First-principles data

At the WC level, trigonal LiNbO₃ (initialized in the R3c phase) (remark: doubtful: it includes the strain energy of another functional's geometry) shows a relative energy E_rel (reference: C2/m structure) of -47.13 meV/atom.
According to WC, TiMo (R-3m, rhombohedral) (remark: doubtful: it includes the strain energy of another functional's geometry) has a relative energy E_rel (reference: C2/m structure) of 94.23 meV/atom.